DFT results

gas-phase dissociative ionization e⁻ + CuCl(SMe2) → CuCl⁺ + Me2S + 2 e⁻ by B2GP-PLYP-D3(BJ)//ωB97X-D3(BJ) (remark: not checked against measurements) -> Eth (thermochemical, 0 K) 12.01 eV
gas-phase EI fragmentation pathway BCl(NH2)2 + e⁻ → B(NH2)2 + Cl⁺ + 2e⁻ by ωB97M-V//ωB97X-D3(BJ) (remark: not checked against measurements) -> Eth (thermochemical, 0 K) 18.38 eV
the gas-phase ion-pair formation e⁻ + SbEt3 → SbEt2⁻ + C2H5⁺ + e⁻ by CCSD(T)//ωB97X-D3(BJ) (remark: not checked against measurements) -> Eth (thermochemical, 0 K) 9.43 eV
reaction BCl2Br(g) + e⁻ → BClBr⁻(g) + Cl(g) by ωB97M-V//ωB97X-D3(BJ) (remark: not checked against measurements) -> Eth (thermochemical, 0 K) 3.57 eV
formation of the In(SiCl3)Cl⁺/Cl⁻ ion pair in electron collisions with free In(SiCl3)Cl2 molecules by B2GP-PLYP-D3(BJ)//ωB97X-D3(BJ) (remark: not checked against measurements) -> Eth (thermochemical, 0 K) 7.27 eV
gas-phase dissociative ionization e⁻ + IrCp(N2) → Ir(N2) + Cp⁺ + 2 e⁻ by r2SCAN-D4//ωB97X-D3(BJ) (remark: not checked against measurements) -> Eth (thermochemical, 0 K) 11.77 eV
the gas-phase dissociative electron attachment e⁻ + AlCl(NEtMe) → AlCl⁻ + NEtMe by ωB97M-V//ωB97X-D3(BJ) (remark: not checked against measurements) -> Eth (thermochemical, 0 K) 1.65 eV
electron-impact cracking of HfOF2 gas to HfOF⁺ + F + 2e⁻ by r2SCAN-D4//ωB97X-D3(BJ) (remark: not checked against measurements) -> Eth (thermochemical, 0 K) 14.14 eV
gas-phase dissociative electron attachment e⁻ + GaMe2(OEt) → GaMe(OEt) + CH3⁻ by r2SCAN-D4//ωB97X-D3(BJ) (remark: not checked against measurements) -> Eth (thermochemical, 0 K) 3.05 eV
the gas-phase dissociative electron attachment e⁻ + BCl2 → BCl⁻ + Cl by r2SCAN-D4//ωB97X-D3(BJ) (remark: not checked against measurements) -> Eth (thermochemical, 0 K) 3.70 eV
gas-phase dissociative electron attachment e⁻ + ZnMe(O2CH) → Zn(O2CH)⁻ (rearranged) + CH3 by CCSD(T)//ωB97X-D3(BJ) (remark: not checked against measurements) -> Eth (thermochemical, 0 K) 1.31 eV
the gas-phase dissociative ionization e⁻ + HfCl3(NHMe) → HfCl2(NHMe)⁺ + Cl + 2 e⁻ by B2GP-PLYP-D3(BJ)//ωB97X-D3(BJ) (remark: not checked against measurements) -> Eth (thermochemical, 0 K) 12.22 eV